r2SCAN-D4//ωB97X-D3(BJ) run on neutral loss of NH₂ on electron ionization of gaseous GeH(NH₂)₂ (products: GeH(NH₂)⁺ + NH₂ + 2 e⁻) (remark: not checked against measurements) finished: thermochemical threshold energy at 0 K = 10.50 eV
PBE0-D3(BJ)//ωB97X-D3(BJ) run on gas-phase reaction e + MoO₂Cl(OH) → MoOCl(OH) + O⁺ + 2e (remark: not checked against measurements) finished: thermochemical threshold energy at 0 K = 19.91 eV